Simulation summary

gas-phase reaction SiH3(CH2tBu) → SiH2 + neopentane; ωB97M-V//PBE0-D3(BJ); reaction enthalpy at 298 K 213.4 kJ/mol; Gibbs energy of reaction at 298 K and 1 bar 173 kJ/mol; Gibbs energy of reaction at 500 K and 1 bar 144 kJ/mol; Gibbs energy of reaction at 700 K and 1 bar 116 kJ/mol
aqueous-phase scission of the silicon–oxygen bond in Si(OH)F₂-OSiH₃ (a molecular model for SiO₂) by the HF₂⁻ ion, associative pathway, 4 additional explicit waters, etchant concentration 1 mol/L; ωB97M-V/C-PCM//B3LYP-D4 (remark: this method missed its lab check; in ωB97M-V/SMD it lies below a neighboring minimum, so is no barrier from that side); Gibbs energy of the third transition state relative to the separated reactants (H transfer, 25 °C) -4.5 kJ/mol
layered hexagonal (held flat) AlN with Zn on 12.5% of the cation sites and compensating vacancies on 4.17% of the N sites, stress-free, one quasi-random Al42Zn6N46 cell; r2SCAN meta-GGA (remark: not checked against measurements); lattice constant a 3.321 Å; lattice constant c 4.173 Å
gas-phase dissociative electron attachment e⁻ + HfCl(OEt) → HfCl⁻ + OEt; B2GP-PLYP-D3(BJ)//ωB97X-D3(BJ) (remark: not checked against measurements; the spin-orbit correction may lower a closed shell slightly too much; a structure keeps a stray imaginary mode); thermochemical threshold energy at 0 K 5.16 eV
In-Ga-O in the amorphous phase (In:Ga at. ratio 2:1), O atom (bonded to 3 In; 3.15 Å from the defect) at an O vacancy (charge 0; the missing O was bonded to 2 In and 1 Ga; nearest metals In at 1.7 Å, In at 1.7 Å, Ga at 2.6 Å, Ga at 3.1 Å and Ga at 3.3 Å); HSE06 on r²SCAN geometries (remark: such values missed their lab check; a learned potential made the glass; it may ionize in a larger cell); quadrupole coupling C_Q of ¹⁷O 3.94 MHz
graphite(0001), one impact of a neutral 36 eV Ar atom, incident along the normal, on a line that passes 0.70 Å from C at the top and 0.72 Å from C at the top, slab at 0 K, depths below the host's highest atom, negative above it; r²SCAN molecular dynamics (remark: one trajectory, not a mean); kinetic energy of the slab (at 225.5 fs) 10.10 eV
Ta-capped fcc Rh(111) (thin cap, melt-quenched), 26×10¹⁴ atoms/cm² in the layer, 2-sample average, 100 Å² lateral cell; PBEsol + Boltzmann transport (remark: the same calculation in r2SCAN missed its lab check; a learned potential made the layer; so thin a layer can crystallize, which makes the result depend on the cell; the samples are probably one ordered structure); diffuseness 1 - p of electron scattering (share of drift momentum lost, 0 if specular) 0.789; added resistivity times thickness per surface of a thick film 4.12 μΩ cm nm
rock-salt niobium carbide, crystal structure from r2SCAN; r2SCAN meta-GGA; ballistic conductance per area (across the (001) plane) 0.920 ×10¹⁵ S/m²; ballistic conductance per area (across the (110) plane) 1.05 ×10¹⁵ S/m²; ballistic conductance per area (across the (111) plane) 1.11 ×10¹⁵ S/m²